Simulation summary

Compound, Symmetry, Method, Energy above the lowest-energy combination of other phases [meV/atom]
Gd2YMg2Si3O11N, I-4, r2SCAN meta-GGA, 23
La3NdSi4O5N6, P213, r2SCAN meta-GGA, 29
Li3CuMgBeAl4Se2S8, P1, r2SCAN meta-GGA, 33
Na3Al2H9, P63/m, r²SCAN+rVV10, 62